We ran HSE06 hybrid DFT on the (110) surface of SrAl4O7 in C2/c (ending in AlO over O, from the bulk band edges) and found that its ionization energy is 6.8 eV.